r²SCAN predicts that the (1 3 1) face of magnesium zirconium nitride MgZr$_{2}$N$_{3}$ [C2/m] has a γ$_{surf}$ of 1.4 J/m².
r²SCAN gives a NaIO$_{3}$(0 0 1) slab [Pnma] a γ$_{surf}$ of 0.3 J/m².
r²SCAN+rVV10 gives the (211) surface of B2AsP [P-4m2] (remark: may be polar) a γ$_{surf}$ of 2.1 J/m².
r²SCAN+rVV10 gives an ordered In$_{0.2}$Al$_{0.8}$N(2 0 -1) slab [P2$_{1}$] a γ$_{surf}$ of 2.4 J/m².
r²SCAN gives the (001) surface of Zn2I5Cl [P21/m] a γ$_{surf}$ of 0.0 J/m².
r²SCAN+rVV10 gives the (1 0 3) face of indium tin chloride InSn$_{2}$Cl$_{5}$ [I4/mcm] a γ$_{surf}$ of 0.2 J/m².
r²SCAN gives a Hg$_{3}$SnO$_{2}$F$_{6}$(0001) slab [R-3m] a γ$_{surf}$ of 0.1 J/m².
r²SCAN gives the (1 3 0) face of thallium calcium oxide Tl$_{2}$Ca$_{2}$O$_{5}$ [Cmc2$_{1}$] a γ$_{surf}$ of 0.7 J/m².
r²SCAN predicts that the (0001) surface of Ba3Ti3O6(BO3)2 [P-62m] has a γ$_{surf}$ of 0.8 J/m².
r²SCAN predicts that an AgZnBeAlSe$_{4}$(1 0 0) slab [I-4] has a γ$_{surf}$ of 0.9 J/m².
r²SCAN gives the (1 3 1) face of magnesium hafnium zirconium nitride MgHfZrN$_{3}$ [C2/m] a γ$_{surf}$ of 1.4 J/m².
r²SCAN+rVV10 gives the (10-10) surface of NdInO3 [P63cm] a γ$_{surf}$ of 1.3 J/m².
r²SCAN predicts that the (01-11) face of calcium magnesium phosphide CaMg$_{2}$P$_{2}$ [P-3m1] has a γ$_{surf}$ of 0.7 J/m².
r²SCAN gives an intermetallic CaPd$_{5}$(20-21) slab [P6/mmm] a γ$_{surf}$ of 1.4 J/m².
r²SCAN+rVV10 predicts that an ordered RuSe$_{1.5}$S$_{0.5}$(02-21) slab [R-3] has a γ$_{surf}$ of 1.7 J/m².
r²SCAN+rVV10 gives a Pd$_{5}$GeSb(1 0 0) slab [P4/mmm] a γ$_{surf}$ of 1.6 J/m².